[r2SCAN-D4//ωB97X-D3(BJ)] gas-phase negative ion formation via e⁻ + CBr₂I → CBr₂⁻ + I (remark: not checked against measurements): thermochemical threshold energy at 0 K = -0.24 eV
[PBE0-D3(BJ)//ωB97X-D3(BJ)] gas-phase negative ion formation via e⁻ + SiF₃Br → SiF₃⁻ + Br (remark: not checked against measurements): thermochemical threshold energy at 0 K = 1.87 eV
[CCSD(T)//ωB97X-D3(BJ)] the gas-phase ion-pair formation e⁻ + TeO2Br → TeO2⁺ + Br⁻ + e⁻ (remark: not checked against measurements; spin-contaminated): thermochemical threshold energy at 0 K = 8.22 eV
[B2GP-PLYP-D3(BJ)//ωB97X-D3(BJ)] dissociative electron ionisation of an isolated AsH(OH) molecule into AsH⁺, neutral OH and 2 outgoing electrons (remark: not checked against measurements): thermochemical threshold energy at 0 K = 12.73 eV
[B2GP-PLYP-D3(BJ)//ωB97X-D3(BJ)] gas-phase dissociative ionization e⁻ + triazole → C2H2N3 (SMILES C1=NC=N[N]1) + H⁺ + 2 e⁻, parent molecule: 1,2,4-triazole (remark: this method's mean absolute error is over its lab check's limit): thermochemical threshold energy at 0 K = 18.23 eV
[B2GP-PLYP-D3(BJ)//ωB97X-D3(BJ)] gas-phase negative ion formation via e⁻ + AlF₂I → AlF₂ + I⁻ (remark: not checked against measurements): thermochemical threshold energy at 0 K = 0.54 eV
[r2SCAN-D4//ωB97X-D3(BJ)] the gas-phase dissociative ionization e⁻ + IrH2F → IrHF + H⁺ + 2 e⁻ (remark: not checked against measurements; a ground state's spin is unsure): thermochemical threshold energy at 0 K = 16.83 eV
[ωB97M-V//ωB97X-D3(BJ)] the gas-phase dissociative ionization e⁻ + SrCl → Sr⁺ + Cl + 2 e⁻ (remark: not checked against measurements): thermochemical threshold energy at 0 K = 9.91 eV
[ωB97M-V//ωB97X-D3(BJ)] gas-phase dissociative electron attachment e⁻ + WCp(NO) → W(NO)⁻ + Cp (remark: not checked against measurements; a ground state's spin is unsure; spin-contaminated): thermochemical threshold energy at 0 K = 2.56 eV
[B2GP-PLYP-D3(BJ)//ωB97X-D3(BJ)] the gas-phase ion-pair formation e⁻ + TaMeCl2 → TaCl2⁺ + CH3⁻ + e⁻ (remark: not checked against measurements; a ground state's spin is unsure): thermochemical threshold energy at 0 K = 10.77 eV
[ωB97M-V//ωB97X-D3(BJ)] the gas-phase ion-pair formation e⁻ + AlMe3(AsH3) → AlMe3⁻ + AsH3⁺ + e⁻ (remark: not checked against measurements): thermochemical threshold energy at 0 K = 10.20 eV
[B2GP-PLYP-D3(BJ)//ωB97X-D3(BJ)] gas-phase dissociative ionization e⁻ + InMe(iPr) → In(iPr)⁺ + CH3 + 2 e⁻ (remark: not checked against measurements): thermochemical threshold energy at 0 K = 7.62 eV
[CCSD(T)//ωB97X-D3(BJ)] gas-phase dissociative electron attachment e⁻ + Sn(O)Me2 → Sn(O)Me + CH3⁻ (remark: not checked against measurements): thermochemical threshold energy at 0 K = 2.37 eV
[CCSD(T)//ωB97X-D3(BJ)] gas-phase electron-impact dissociative ionization e + CHFClI → CFClI⁺ + H + 2e: thermochemical threshold energy at 0 K = 11.95 eV
[B2GP-PLYP-D3(BJ)//ωB97X-D3(BJ)] gas-phase electron-impact dissociative ionization e + CCl₂Br → CCl₂⁺ + Br + 2e (remark: not checked against measurements): thermochemical threshold energy at 0 K = 11.29 eV
[CCSD(T)//ωB97X-D3(BJ)] gas-phase negative ion formation via e⁻ + WO(OH) → W(OH)⁻ + O (remark: not checked against measurements): thermochemical threshold energy at 0 K = 6.74 eV
[ωB97M-V//ωB97X-D3(BJ)] gas-phase electron-impact dissociative ionization e + CrS₂ → CrS⁺ + S + 2e (remark: not checked against measurements; spin-contaminated): thermochemical threshold energy at 0 K = 10.71 eV
[r2SCAN-D4//ωB97X-D3(BJ)] the gas-phase dissociative ionization e⁻ + HNEtMe → CH2NHMe⁺ + CH3 + 2 e⁻, parent molecule: ethylmethylamine: thermochemical threshold energy at 0 K = 9.09 eV
[PBE0-D3(BJ)//ωB97X-D3(BJ)] gas-phase negative ion formation via e⁻ + ZrOF → ZrF⁻ + O (remark: not checked against measurements): thermochemical threshold energy at 0 K = 6.76 eV
[ωB97M-V//ωB97X-D3(BJ)] gas-phase ion-pair formation e⁻ + AlMe2(SMe) → AlMe(SMe)⁺ + CH3⁻ + e⁻ (remark: not checked against measurements): thermochemical threshold energy at 0 K = 9.91 eV
[CCSD(T)//ωB97X-D3(BJ)] GeF₃⁻ formation through loss of neutral NH₂ in DEA to gaseous GeF₃(NH₂) (remark: not checked against measurements): thermochemical threshold energy at 0 K = 0.22 eV
[PBE0-D3(BJ)//ωB97X-D3(BJ)] the gas-phase dissociative ionization e⁻ + BMeF2 → BMeF⁺ + F + 2 e⁻ (remark: not checked against measurements): thermochemical threshold energy at 0 K = 14.20 eV
[B2GP-PLYP-D3(BJ)//ωB97X-D3(BJ)] gas-phase dissociative ionization e⁻ + LaCp2 → LaCp⁺ + Cp + 2 e⁻ (remark: not checked against measurements): thermochemical threshold energy at 0 K = 9.26 eV
[r2SCAN-D4//ωB97X-D3(BJ)] gas-phase ion-pair formation e⁻ + Mo(EtCp)2 → Mo(EtCp)⁺ (rearranged) + EtCp⁻ + e⁻ (remark: not checked against measurements): thermochemical threshold energy at 0 K = 9.28 eV
[r2SCAN-D4//ωB97X-D3(BJ)] the gas-phase ion-pair formation e⁻ + Rh(NH2)3 → Rh(NH2)2⁺ + NH2⁻ + e⁻ (remark: not checked against measurements; a ground state's spin is unsure): thermochemical threshold energy at 0 K = 10.03 eV
[CCSD(T)//ωB97X-D3(BJ)] electron-induced heterolytic cleavage Ru(O)H₂ → Ru(O)H⁺ + H⁻ in the gas phase (remark: not checked against measurements; some of this molecule's thresholds have a large triples correction; a ground state's spin is unsure): thermochemical threshold energy at 0 K = 11.08 eV
[PBE0-D3(BJ)//ωB97X-D3(BJ)] the gas-phase dissociative electron attachment e⁻ + Rh(CO)2(NO) → Rh(CO)2 + NO⁻ (remark: not checked against measurements): thermochemical threshold energy at 0 K = 1.67 eV
[PBE0-D3(BJ)//ωB97X-D3(BJ)] the gas-phase dissociative ionization e⁻ + AlMe2(NHMe) → AlMe(NHMe) + CH3⁺ + 2 e⁻ (remark: not checked against measurements): thermochemical threshold energy at 0 K = 13.41 eV
[B2GP-PLYP-D3(BJ)//ωB97X-D3(BJ)] gas-phase electron-impact dissociative ionization e + RuBr₂(CO)₃ → RuBr(CO)₃⁺ + Br + 2e (remark: not checked against measurements): thermochemical threshold energy at 0 K = 10.57 eV
[PBE0-D3(BJ)//ωB97X-D3(BJ)] the gas-phase dissociative ionization e⁻ + ZrF4(AsH3) → ZrF4 + AsH3⁺ + 2 e⁻ (remark: not checked against measurements): thermochemical threshold energy at 0 K = 9.98 eV
[ωB97M-V//ωB97X-D3(BJ)] gas-phase negative ion formation via e⁻ + CrO₂Br → CrOBr + O⁻ (remark: not checked against measurements; unsure, as CCSD(T) disagrees; the double hybrid and the other functionals disagree): thermochemical threshold energy at 0 K = 2.70 eV
[ωB97M-V//ωB97X-D3(BJ)] gas-phase dissociative ionization e⁻ + GeMe3(OtBu) → GeMe2(OtBu) + CH3⁺ + 2 e⁻ (remark: not checked against measurements): thermochemical threshold energy at 0 K = 13.12 eV